Computed values

r2SCAN+rVV10 run on bare W(110) slab, methoxo(methyl)bis(methylcyclopentadienyl)hafnium adsorbed on a full inhibitor layer of aniline (bound by aniline → C6H6N* + ½ H2; 2.7 per nm²), less one molecule per cell,, 1.48 nm² surface unit cell (remark: not checked against measurements) finished: molecular adsorption energy (negative if bound) = -1.23 eV
r2SCAN+rVV10 run on amorphous HfO2 with 6.7 OH per nm², trimethylgallium adsorbed on a full inhibitor layer of (dimethylamino)trimethylsilane (bound by SiMe3(NMe2) + H* → SiC3H9* + C2H7N; 2.5 per nm²), less one molecule per cell,, 1.19 nm² cell (remark: not checked against measurements; one patch of a glass that a learned potential made) finished: molecular adsorption energy (negative if bound) = -1.10 eV
r2SCAN+rVV10 run on non-crystalline Si3N4 with 4.3 surface NH2 and 4.3 surface NH per square nanometer, tetrakis(dimethylamido)hafnium adsorbed on a full inhibitor layer of phenol (bound by phenol → C6H5O* + H*; 1.7 per nm²), less one molecule per cell,, 1.16 nm² surface unit cell (remark: not checked against measurements; one patch of a glass that a learned potential made; the slab has a lower form) finished: molecular adsorption energy (negative if bound) = -1.13 eV
optB88-vdW//r2SCAN+rVV10 run on bare C54-phase TiSi2(001), H2O adsorbed on a full inhibitor layer of trimethoxy(propyl)silane (bound by Si(nPr)(OMe)3 → SiC5H13O2* + CH3O*; 1.3 per nm²), 1.57 nm² surface unit cell (remark: r2SCAN+rVV10 missed its lab check on layers' densities and losses; the slab has a lower form) finished: molecular adsorption energy (negative if bound) = -0.86 eV
optB88-vdW//r2SCAN+rVV10 run on bare Ru(0001) slab, H2O adsorbed on a full inhibitor layer of 1-octanethiol (bound by OctSH → C8H17S* + ½ H2; 5.7 per nm²), 1.57 nm² surface unit cell (remark: r2SCAN+rVV10 missed its lab check on layers' densities and losses) finished: molecular adsorption energy (negative if bound) = -0.25 eV
r2SCAN+rVV10 run on Co native oxide surface model: wurtzite CoO(0001), 5.7 OH/nm², all bridging, tricarbonyl(trimethylenemethane)ruthenium adsorbed on a full inhibitor layer of butanethiol (bound by BuSH + OH* → C4H9S* + H2O; 5.7 per nm²), less one molecule per cell,, 1.40 nm² surface unit cell (remark: not checked against measurements) finished: molecular adsorption energy (negative if bound) = -0.51 eV
optB88-vdW//r2SCAN+rVV10 run on pristine TiN(100), Mo(CO)6 adsorbed on a full inhibitor layer of benzaldehyde (bound by benzaldehyde → benzaldehyde*; 2.2 per nm²), 1.78 nm² surface unit cell (remark: not checked against measurements; its electronic state is in doubt) finished: molecular adsorption energy (negative if bound) = -0.86 eV
rev-vdW-DF2//r2SCAN+rVV10 run on bare Cu(111) slab, bis(N,N'-diisopropylacetamidinato)manganese adsorbed, 1.48 nm² surface unit cell (remark: this method missed its lab check on desorption; crowded by its periodic images; the adsorbed molecule has a nearly broken bond) finished: molecular adsorption energy (negative if bound) = -1.87 eV
optB88-vdW//r2SCAN+rVV10 run on AlN(0001), with NH2 on three in four of the top Al atoms and NH3 on the rest, carrying the product of Ru(C6H6)(chd) → Ru(C6H6)* + chd, H2 adsorbed, 1.00 nm² surface unit cell (remark: not checked against measurements; its electronic state is in doubt; the polar slab has an unscreened field; the precursor's own reaction is doubtful; the reference surface relaxed to a lower form) finished: molecular adsorption energy (negative if bound) = -0.09 eV
r2SCAN+rVV10 run on disordered RuO2/Ru(0001) with 3.8 OH nm⁻², a stand-in for ruthenium's native oxide, H2 adsorbed on a full inhibitor layer of aniline (bound by aniline + OH* → C6H6N* + H2O; 3.8 per nm²), 1.57 nm² surface unit cell (remark: this method missed its lab check on layers' densities and losses; one patch of a glass that a learned potential made) finished: molecular adsorption energy (negative if bound) = -0.05 eV
rev-vdW-DF2//r2SCAN+rVV10 run on amorphous MoO3 with 4.1 OH per nm² (a model of molybdenum's native oxide), bis(ethylcyclopentadienyl)ruthenium adsorbed on a full inhibitor layer of bis(dimethylamino)dimethylsilane (bound by SiMe2(NMe2)2 + H* → SiC4H12N* + C2H7N; 2.0 per nm²), less one molecule per cell,, 1.46 nm² cell (remark: not checked against measurements; one patch of a glass that a learned potential made; the adsorbed precursor is ionized, so this holds only at about one per cell) finished: molecular adsorption energy (negative if bound) = -0.87 eV
r2SCAN+rVV10 run on clean CoSi2(111) terminated by a Si-Co-Si trilayer, HfCl4 adsorbed on a full inhibitor layer of aniline (bound by aniline → C6H6N* + H*; 3.6 per nm²), less one molecule per cell,, 1.10 nm² surface unit cell (remark: not checked against measurements) finished: molecular adsorption energy (negative if bound) = -1.32 eV
HSE06-D3(BJ)//r2SCAN+rVV10 run on Cu2O(100) with 5.6 bridging OH per nm² (a model of copper's native oxide), carrying the product of O-H* + Ru(acac)2(CO)2 → O-Ru(acac)(CO)2* + Hacac, H2 adsorbed, 1.43 nm² surface unit cell (remark: not checked against measurements; the precursor's own reaction is doubtful; the reference surface relaxed to a lower form) finished: molecular adsorption energy (negative if bound) = -0.96 eV
r2SCAN+rVV10 run on hydroxylated rutile SnO2(110), with 4.7 terminal OH and 4.7 bridging OH per nm², bis(cyclopentadienyl)ruthenium adsorbed, 1.29 nm² cell (remark: not checked against measurements; an electron probably moves on adsorption; sensitive to the slab's thickness) finished: molecular adsorption energy (negative if bound) = -0.70 eV
r2SCAN+rVV10 run on OH-terminated amorphous SiO2 (4.1 OH nm⁻²), HfCl4 adsorbed on a full inhibitor layer of octylphosphonic acid (bound by OctPO3H2 + OH* → PC8H18O3* + H2O; 4.1 per nm²), less one molecule per cell,, 1.45 nm² surface unit cell (remark: not checked against measurements; it binds more strongly between the inhibitors; one patch of a glass that a learned potential made; the reference layer relaxed to a lower form; the slab has a lower form) finished: molecular adsorption energy (negative if bound) = -0.66 eV
optB88-vdW//r2SCAN+rVV10 run on a-WO3 with 4.1 OH/nm² (W native oxide model), tetrakis(dimethylamido)hafnium adsorbed on a full inhibitor layer of butylphosphonic acid (bound by BuPO3H2 + OH* → PC4H10O3* + H2O; 1.4 per nm²), less one molecule per cell,, 1.46 nm² surface unit cell (remark: not checked against measurements; one patch of a glass that a learned potential made) finished: molecular adsorption energy (negative if bound) = -1.76 eV
r2SCAN+rVV10 run on pristine NiSi(010) in the Pnma setting, where b is the smallest lattice parameter, bis(cyclopentadienyl)ruthenium adsorbed, 1.13 nm² surface unit cell (remark: not checked against measurements; the adsorbed molecule has a nearly broken bond; the slab has a lower form) finished: molecular adsorption energy (negative if bound) = -2.31 eV
rev-vdW-DF2//r2SCAN+rVV10 run on non-crystalline Al2O3 with an areal fluorine density of 7.2 atoms nm⁻², bis(ethylbenzene)molybdenum adsorbed, 2.22 nm² surface unit cell (remark: not checked against measurements; a structure isn't fully relaxed; one patch of a glass that a learned potential made; the slab has a lower form) finished: molecular adsorption energy (negative if bound) = -1.16 eV
r2SCAN+rVV10 run on (2×1)-reconstructed Si(100) with each dimer capped by one NH2 and one H (NH2 groups all on the same side of the row), methoxo(methyl)bis(methylcyclopentadienyl)hafnium adsorbed, 1.18 nm² surface unit cell (remark: not checked against measurements; crowded by its periodic images) finished: molecular adsorption energy (negative if bound) = -0.83 eV
HSE06-D3(BJ)//r2SCAN+rVV10 run on Ge(100)-(2×1), with one H on each dimer atom, SiCl4 adsorbed, 1.28 nm² cell (remark: not checked against measurements) finished: molecular adsorption energy (negative if bound) = -0.50 eV
rev-vdW-DF2//r2SCAN+rVV10 run on bare Ir(111) slab, tetrakis(dimethylamido)hafnium adsorbed, 1.02 nm² surface unit cell (remark: this method missed its lab check on desorption) finished: molecular adsorption energy (negative if bound) = -3.38 eV
rev-vdW-DF2//r2SCAN+rVV10 run on bare Mo(110), (cyclopentadienyl)indium adsorbed on a full inhibitor layer of butanethiol (bound by BuSH → C4H9S* + ½ H2; 5.9 per nm²), less one molecule per cell,, 1.54 nm² cell (remark: not checked against measurements) finished: molecular adsorption energy (negative if bound) = -0.32 eV
optB88-vdW//r2SCAN+rVV10 run on hexagonal La2O3(0001) surface with a hydroxyl density of 10.0 OH/nm², HfCl4 adsorbed on a full inhibitor layer of butanethiol (bound by BuSH + OH* → C4H9S* + H2O; 5.8 per nm²), 1.20 nm² surface unit cell (remark: not checked against measurements; the slab has a lower form; the surface has many forms, and lower ones may exist) finished: molecular adsorption energy (negative if bound) = -0.48 eV